{"formula": "initial complex formed by RhCl(CO)2 and SiH4 en route to Rh(SiH3)(CO)2 and HCl via gas-phase silylation", "case": "multiplicity = 1", "xc": "PBE0-D3(BJ)//ωB97X-D3(BJ)", "remark": "not checked against measurements", "relative enthalpy at 298 K (vs. separated reactants) [kJ/mol]": -75.8}
{"formula": "Si-terminated (111) face of cubic fluorite-type CoSi2 with an isolated Ru adatom in each surface cell", "case": "surface termination: first layer 0.77 Å above second layer ((Co)), surface unit cell area 147 Å²", "xc": "LAK + Boltzmann transport", "remark": "the same calculation in r2SCAN missed its lab check on pure metals", "fraction of drift momentum lost in surface scattering, 1 - p (0 if specular)": 0.694, "surface-scattering contribution to the resistivity–thickness product per surface, thick-film limit [μΩ cm nm]": 13.22, "diffuse-scattering cross-section of a single defect [Å²]": 58.1, "increase in ρt over the clean surface, normalized to 1 defect per nm² [μΩ cm nm]": 11.08}
{"formula": "two-atom system of uncharged Fe and Kr in free space", "case": "lowest state found, E(AB) − E(A) − E(B)", "xc": "scalar-relativistic MP2", "remark": "not checked against measurements", "potential energy of interaction with the atoms 1.6 Å apart [eV]": 8.492, "potential energy of interaction with the atoms 1.8 Å apart [eV]": 4.248, "potential energy of interaction with the atoms 2.6 Å apart [eV]": 0.464, "potential energy of interaction with the atoms 2.8 Å apart [eV]": 0.378, "potential energy of interaction with the atoms 3 Å apart [eV]": 0.213}
{"formula": "an intermediate of the gas-phase ligand exchange TiCl4 + AlH(CH3)2 → TiHCl3 + Al(CH3)2Cl", "case": "singlet, with both the old and the new bonds", "xc": "ωB97X-D3(BJ)", "separation of the aluminum and chlorine atoms between which the reaction forms a bond [Å]": 2.29, "Mayer bond order (MBO) of the Al–Cl bond created during the reaction": 0.57}
{"formula": "interstitial La in OH-containing a-SiO2 at one OH group per six Si", "case": "q = 0, ensemble mean over amorphous models, lowest-energy site in each", "xc": "HSE06 on r2SCAN geometries", "remark": "not checked against measurements; the glass is a bond-switching model", "incorporation energy relative to an isolated La atom [eV]": -4.93}
{"formula": "the gas-phase reaction GeH3(NEt2) → GeH3(NHEt) + C2H4", "xc": "PBE0-D3(BJ)", "magnitude of the imaginary frequency at the transition state [1/cm]": 1012, "interatomic distance between carbon and hydrogen in the transition state, for the bond that breaks [Å]": 1.730, "interatomic distance between nitrogen and carbon in the transition state, for the bond that breaks [Å]": 1.567, "length of the incipient N-H bond at the first-order saddle point [Å]": 1.139}
{"formula": "gaseous SiH2Ph", "case": "name: dihydrido(phenyl)silicon", "xc": "ωB97M-V//ωB97X-D3(BJ)", "contribution of silicon 3p atomic orbitals to the molecular orbital that loses an electron on vertical ionization [%]": 66, "contribution of carbon 2p atomic orbitals to the molecular orbital that loses an electron on vertical ionization [%]": 20, "contribution of silicon 3s atomic orbitals to the molecular orbital that loses an electron on vertical ionization [%]": 8, "contribution of hydrogen 1s atomic orbitals to the molecular orbital that loses an electron on vertical ionization [%]": 5, "hole-orbital RMS radius (vertical ionisation) [Å]": 2.1}
{"formula": "cubic TiC", "case": "titanium-site silicon", "xc": "RPBE", "remark": "not checked against measurements", "principal value of the isotropic elastic dipole tensor, P (positive = expansive) [eV]": -4.6}
{"formula": "gas-phase dissociation LaCl2(SMe) → LaCl(SMe) + Cl", "xc": "B2GP-PLYP-D3(BJ)//ωB97X-D3(BJ)", "remark": "not checked against measurements", "dissociation energy at 0 K [eV]": 5.27}
{"formula": "(2×1) Si(100) with H on every dimer atom, one each, after 6.8 nm⁻² of the H is displaced by F", "case": "removal of one surface atom as SiF2(g), 1.18 nm² supercell", "xc": "rev-vdW-DF2//r2SCAN+rVV10", "remark": "not checked against measurements; an upper bound", "energy cost of removal at the easiest site found, with any ligands abstracted from the surface [eV]": 4.12}
{"formula": "HF2⁻-mediated Ge–Si bond scission in the SiGe model cluster Ge(SiH3)(OH)2-SiH3 in water", "case": "3 additional explicit water molecules, 1 M etchant, associative mechanism", "xc": "PBE0-D3(BJ)/SMD//B3LYP-D4", "remark": "this method missed its lab check", "Gibbs free energy change from the separated reactants to the product complex at 25 °C [kJ/mol]": -1.4}
{"formula": "fluorinated α-Al2O3(0001), with 15.3 bridging F per nm²", "case": "etch step *AlF3 + HCl(g) → *AlF3-Cl + H (on 1 O) (HCl splitting its H-Cl bond), 1.37 nm² supercell", "xc": "RPBE//r2SCAN+rVV10", "remark": "not checked against measurements", "adsorption energy of the reactant in the initial state, negative when bound [eV]": 0.06}
{"formula": "free-standing 1T-SnSe2 monolayer with Bi at the Sn site", "xc": "HSE06 hybrid DFT", "remark": "such sites, shapes and spins missed their lab check", "net spin magnetic moment (q = 0) [μB]": 1, "distance from Bi to the nearest Se atom, charge state q = 0 [Å]": 2.83, "Bader (QTAIM) charge of the Bi atom, q = 0 [e]": 1.19, "net spin magnetic moment (q = -1) [μB]": 0.0, "distance from Bi to the nearest Se atom, charge state q = -1 [Å]": 2.90, "Bader (QTAIM) charge of the Bi atom, q = -1 [e]": 1.19}
{"formula": "gas-phase dissociation ZnMe(OSiH3) → Zn(OSiH3) + CH3", "xc": "B2GP-PLYP-D3(BJ)//ωB97X-D3(BJ)", "remark": "not checked against measurements", "dissociation energy at 0 K [eV]": 3.21}
{"formula": "orthorhombic Sc3NiC4", "sg": "Immm", "case": "a is the shortest and c the longest lattice vector", "xc": "r2SCAN + Boltzmann transport with electron-phonon scattering", "remark": "this method missed its lab check", "electrical resistivity due to phonon scattering at 295 K, current along a [uOhm cm]": 21.3, "electrical resistivity due to phonon scattering at 295 K, current along b [uOhm cm]": 33.6, "c-axis phonon-limited resistivity at 295 K [uOhm cm]": 90.4, "phonon-limited electrical resistivity at 295 K from the direction-averaged conductivity [uOhm cm]": 34.2, "EMFP at 295 K (ρλ product / phonon-limited resistivity) [nm]": 7.80}
{"formula": "amorphous In-Ga oxide (In:Ga = 2:1)", "case": "O atom (bonded to 1 In and 2 Ga; 3.16 Å from the defect) at interstitial H (charge +1; as a hydroxyl; nearest metals In at 2.4 Å, In at 2.6 Å, In at 2.7 Å, In at 2.7 Å and Ga at 2.9 Å)", "xc": "r2SCAN meta-GGA", "remark": "such values missed their lab check; a learned potential made the glass", "¹⁷O quadrupole coupling C_Q (eQV_zz/h) [MHz]": 4.67, "electric field gradient asymmetry parameter": 0.17}